Relaxed structures from a DFT study of Li on Zn's site in InGaZnO4 (P2/m); Ga and Zn ordered in rows

They can include metastable forms, forms that only their symmetry keeps from distorting, and reference structures, such as a clean host or a free molecule. Many lattices were held, and may come from another functional. Learned potentials proposed many of the starting structures, and made any amorphous part.

A supercell with the defect (12 Ga, 12 In, 1 Li, 48 O and 11 Zn atoms, charge -1), relaxed in r2SCAN:
84
Lattice="1.6403 4.7527 -8.5799 1.5974 -6.6892 -8.6074 -9.9304 5.6838 -0.0275" pbc="T T T"
O -0.123 -0.069 -16.957
O -4.994 2.822 -16.867
O -1.763 0.884 -15.017
O -6.625 3.786 -14.926
Ga -5.011 2.81 -14.711
Zn -0.064 -0.029 -14.619
O -3.371 -0.045 -12.772
O -5.032 2.808 -12.772
O -6.677 5.662 -12.772
O 1.62 -2.864 -12.647
O -0.045 0 -12.633
O -1.667 2.836 -12.642
In -0.066 -1.933 -11.653
In -5.004 0.915 -11.602
In -1.722 0.932 -11.59
In 1.608 0.934 -11.617
In -6.671 3.759 -11.644
In -3.352 3.757 -11.609
O -0.092 -3.859 -10.651
O -1.729 -1.006 -10.62
O -3.379 1.863 -10.614
O -5.036 4.713 -10.622
O -6.671 7.56 -10.628
O -5.022 -1.012 -10.524
O 1.602 -0.976 -10.499
O -6.689 1.856 -10.524
O -0.029 1.892 -10.492
O -1.68 4.753 -10.511
Zn -0.061 -3.838 -8.671
Li -3.349 1.873 -8.663
Ga -5.027 -0.981 -8.574
Ga 1.603 -0.977 -8.553
Zn -1.714 -0.949 -8.637
Ga -6.659 1.84 -8.576
Zn -4.97 4.696 -8.638
Ga -1.706 4.726 -8.564
Zn -6.643 7.575 -8.643
Ga -3.337 7.586 -8.57
Ga -0.061 1.877 -8.546
O -3.414 -1.974 -8.384
O -5.071 0.877 -8.357
O 1.573 0.909 -8.355
O -6.711 3.734 -8.377
O -0.075 3.77 -8.352
O -0.004 -1.907 -8.259
O -8.291 0.934 -8.282
O -4.939 6.653 -8.268
O -1.646 0.961 -8.229
O -3.282 3.803 -8.232
O -5.044 -1.031 -6.424
O -6.707 1.847 -6.417
O -0.041 1.878 -6.391
O -8.348 4.701 -6.434
O -1.694 4.735 -6.386
O 0.006 -3.798 -6.303
O -1.638 -0.956 -6.308
O -4.941 4.765 -6.31
O -6.576 7.614 -6.323
Ga -1.672 0.948 -6.173
O -3.283 1.908 -6.224
Ga -3.308 3.783 -6.175
Ga -0.023 -1.915 -6.114
Ga -8.307 0.918 -6.14
Zn -4.978 0.924 -6.104
Zn -6.642 3.779 -6.052
Ga -4.96 6.644 -6.106
Zn -3.343 -1.938 -6.038
Zn -0.004 3.809 -6.024
Zn -8.284 6.634 -6.036
O -0.013 -1.915 -4.165
O -1.644 0.926 -4.186
O -3.322 3.812 -4.186
O -4.983 0.909 -4.082
O -6.617 3.789 -4.069
O -8.239 6.651 -4.055
In -6.636 1.866 -3.067
In -3.322 1.884 -3.118
In -8.282 4.73 -3.051
In -4.966 4.74 -3.054
In -1.672 -0.961 -3.049
In -0.005 1.899 -3.046
O -0.027 -0.015 -2.017
O -4.966 2.829 -1.938
Zn -0.004 0 -0.034

A supercell with the defect (12 Ga, 12 In, 1 Li, 48 O and 11 Zn atoms, charge -1), relaxed in HSE06:
84
Lattice="1.6403 4.7527 -8.5799 1.5974 -6.6892 -8.6074 -9.9304 5.6838 -0.0275" pbc="T T T"
O -0.131 -0.074 -16.965
O -4.99 2.824 -16.874
O -1.767 0.881 -15.009
O -6.617 3.792 -14.918
Ga -5.008 2.813 -14.701
Zn -0.064 -0.03 -14.609
O -3.372 -0.046 -12.764
O -5.034 2.808 -12.765
O -6.679 5.662 -12.766
O 1.62 -2.863 -12.635
O -0.045 0 -12.619
O -1.667 2.836 -12.629
In -0.068 -1.934 -11.653
In -5.004 0.916 -11.602
In -1.722 0.932 -11.588
In 1.608 0.934 -11.617
In -6.671 3.76 -11.644
In -3.352 3.757 -11.611
O -0.091 -3.859 -10.662
O -1.731 -1.005 -10.63
O -3.379 1.864 -10.625
O -5.035 4.712 -10.634
O -6.67 7.559 -10.64
O -5.02 -1.011 -10.533
O 1.604 -0.975 -10.506
O -6.687 1.856 -10.533
O -0.028 1.892 -10.498
O -1.68 4.751 -10.517
Zn -0.063 -3.837 -8.678
Li -3.347 1.875 -8.672
Zn -6.641 7.575 -8.65
Ga -5.031 -0.984 -8.585
Ga 1.601 -0.98 -8.564
Zn -1.715 -0.949 -8.643
Ga -6.663 1.837 -8.588
Ga -0.063 1.874 -8.554
Zn -4.97 4.697 -8.646
Ga -1.708 4.723 -8.574
Ga -3.34 7.583 -8.579
O -3.423 -1.98 -8.391
O -5.085 0.868 -8.363
O 1.568 0.903 -8.362
O -6.719 3.728 -8.386
O -0.082 3.765 -8.358
O 0.001 -1.904 -8.266
O -8.287 0.937 -8.288
O -4.934 6.656 -8.275
O -1.638 0.961 -8.229
O -3.278 3.809 -8.232
O -5.049 -1.034 -6.417
O -6.712 1.845 -6.41
O -0.044 1.876 -6.382
O -8.352 4.698 -6.428
O -1.698 4.733 -6.376
O 0.014 -3.793 -6.295
O -1.63 -0.953 -6.3
O -4.934 4.772 -6.303
O -6.567 7.62 -6.314
Ga -1.67 0.951 -6.17
O -3.275 1.913 -6.223
Ga -3.305 3.785 -6.172
Ga -0.02 -1.912 -6.105
Ga -8.303 0.921 -6.132
Zn -4.979 0.925 -6.101
Ga -4.957 6.647 -6.094
Zn -3.344 -1.939 -6.03
Zn -6.642 3.778 -6.045
Zn -0.004 3.809 -6.017
Zn -8.283 6.633 -6.029
O -0.015 -1.916 -4.158
O -1.648 0.925 -4.179
O -3.324 3.81 -4.178
O -4.981 0.912 -4.071
O -6.618 3.79 -4.057
O -8.24 6.651 -4.043
In -6.636 1.866 -3.068
In -3.321 1.883 -3.116
In -8.282 4.731 -3.05
In -4.966 4.739 -3.055
In -1.672 -0.961 -3.05
In -0.006 1.898 -3.049
O -0.027 -0.016 -2.03
O -4.966 2.829 -1.945
Zn -0.003 0.001 -0.041

A supercell with the defect (12 Ga, 12 In, 1 Li, 48 O and 11 Zn atoms, charge -1), relaxed in PBEsol:
84
Lattice="1.6403 4.7527 -8.5799 1.5974 -6.6892 -8.6074 -9.9304 5.6838 -0.0275" pbc="T T T"
Ga -1.74 0.898 -17.177
O -0.12 -0.066 -16.954
O -4.997 2.821 -16.865
O -1.761 0.885 -15.019
O -6.628 3.786 -14.928
Ga -5.011 2.811 -14.71
Zn -0.065 -0.03 -14.617
O -3.369 -0.045 -12.771
O -5.032 2.81 -12.771
O -6.676 5.663 -12.77
O 1.62 -2.864 -12.65
O -0.045 -0.001 -12.634
O -1.668 2.835 -12.644
In -0.066 -1.933 -11.651
In -5.003 0.916 -11.605
In -1.722 0.932 -11.59
In 1.608 0.934 -11.618
In -6.671 3.759 -11.644
In -3.351 3.756 -11.61
O -0.091 -3.859 -10.648
O -1.729 -1.006 -10.617
O -3.379 1.863 -10.61
O -5.035 4.713 -10.619
O -6.669 7.561 -10.626
O -5.022 -1.011 -10.527
O 1.602 -0.976 -10.501
O -6.688 1.855 -10.526
O -0.029 1.891 -10.494
O -1.681 4.753 -10.512
Zn -0.061 -3.836 -8.671
Li -3.35 1.873 -8.659
Ga -5.03 -0.981 -8.577
Ga 1.605 -0.978 -8.555
Zn -1.712 -0.947 -8.637
Ga -6.66 1.838 -8.579
Zn -4.968 4.698 -8.639
Ga -1.707 4.727 -8.564
Zn -6.641 7.577 -8.643
Ga -0.06 1.874 -8.547
O -3.412 -1.971 -8.382
O -5.071 0.877 -8.356
O 1.579 0.909 -8.353
O -6.706 3.734 -8.376
O -0.005 -1.908 -8.258
O -8.294 0.933 -8.281
O -0.073 3.77 -8.349
O -4.94 6.652 -8.266
O -1.646 0.96 -8.229
O -3.283 3.802 -8.232
O -5.043 -1.029 -6.425
O -6.705 1.848 -6.418
O -0.039 1.879 -6.391
O -8.346 4.701 -6.435
O -1.693 4.736 -6.387
O 0.003 -3.799 -6.304
O -1.641 -0.957 -6.31
O -4.944 4.763 -6.312
O -6.578 7.614 -6.325
Ga -1.672 0.949 -6.171
O -3.286 1.907 -6.227
Ga -3.308 3.783 -6.173
Ga -0.023 -1.914 -6.113
Ga -8.307 0.919 -6.139
Zn -4.981 0.924 -6.103
Zn -6.643 3.777 -6.052
Ga -4.96 6.644 -6.105
Zn -3.345 -1.939 -6.038
Zn -0.005 3.808 -6.024
Zn -8.284 6.633 -6.037
O -0.013 -1.914 -4.164
O -1.645 0.926 -4.185
O -3.321 3.812 -4.184
O -4.983 0.91 -4.085
O -6.617 3.789 -4.071
O -8.24 6.651 -4.058
In -6.636 1.867 -3.067
In -3.322 1.883 -3.116
In -8.281 4.731 -3.051
In -4.965 4.74 -3.054
In -1.672 -0.961 -3.049
In -0.004 1.898 -3.047
O -0.026 -0.015 -2.015
O -4.967 2.829 -1.939
Zn -0.004 0.001 -0.035

A supercell with the defect (12 Ga, 12 In, 1 Li, 48 O and 11 Zn atoms, charge -1), relaxed in RPBE:
84
Lattice="1.6403 4.7527 -8.5799 1.5974 -6.6892 -8.6074 -9.9304 5.6838 -0.0275" pbc="T T T"
O -0.122 -0.071 -16.956
O -4.992 2.826 -16.871
O -1.763 0.887 -15.016
O -6.627 3.784 -14.922
Ga -5.009 2.811 -14.708
Zn -0.066 -0.03 -14.62
O -3.369 -0.04 -12.769
O -5.025 2.806 -12.769
O -6.676 5.664 -12.773
O 1.62 -2.865 -12.656
O -0.048 0.002 -12.637
O -1.672 2.835 -12.644
In -0.065 -1.933 -11.652
In -4.999 0.918 -11.593
In -1.724 0.934 -11.581
In 1.608 0.934 -11.618
In -6.67 3.758 -11.647
In -3.352 3.754 -11.597
O -0.092 -3.86 -10.647
O -1.728 -1.007 -10.612
O -3.377 1.863 -10.58
O -5.039 4.713 -10.615
O -6.671 7.561 -10.624
O -5.023 -1.013 -10.524
O 1.602 -0.978 -10.502
O -6.69 1.855 -10.524
O -0.029 1.892 -10.493
O -1.68 4.755 -10.511
Zn -0.062 -3.838 -8.669
Li -3.354 1.872 -8.654
Ga -5.024 -0.971 -8.575
Ga 1.605 -0.979 -8.558
Zn -1.717 -0.936 -8.633
Ga -6.648 1.838 -8.577
Zn -4.961 4.688 -8.634
Ga -1.713 4.719 -8.565
Zn -6.643 7.576 -8.641
Ga -3.338 7.587 -8.573
Ga -0.071 1.874 -8.548
O -3.41 -1.97 -8.385
O -5.038 0.896 -8.369
O 1.573 0.91 -8.358
O -6.705 3.735 -8.376
O -0.072 3.771 -8.352
O -0.009 -1.904 -8.266
O -8.287 0.934 -8.287
O -4.939 6.647 -8.275
O -1.677 0.982 -8.244
O -3.281 3.766 -8.247
O -5.043 -1.025 -6.422
O -6.701 1.845 -6.414
O -0.043 1.875 -6.39
O -8.346 4.701 -6.43
O -1.698 4.734 -6.387
O 0.003 -3.8 -6.308
O -1.642 -0.954 -6.311
O -4.94 4.764 -6.312
O -6.578 7.613 -6.327
Ga -1.678 0.951 -6.17
O -3.29 1.906 -6.218
Ga -3.309 3.779 -6.171
Ga -0.024 -1.914 -6.115
Ga -8.306 0.918 -6.14
Zn -4.979 0.924 -6.098
Zn -6.641 3.778 -6.056
Ga -4.959 6.645 -6.102
Zn -3.344 -1.937 -6.039
Zn -0.005 3.807 -6.031
Zn -8.284 6.633 -6.037
O -0.014 -1.915 -4.167
O -1.642 0.926 -4.187
O -3.321 3.815 -4.186
O -4.986 0.904 -4.084
O -6.616 3.789 -4.075
O -8.234 6.654 -4.059
In -1.673 -0.961 -3.05
In -6.636 1.866 -3.065
In -3.323 1.883 -3.121
In -8.282 4.731 -3.054
In -4.966 4.741 -3.052
In -0.003 1.898 -3.047
O -0.026 -0.016 -2.015
O -4.965 2.828 -1.94
Zn -0.003 -0.001 -0.035
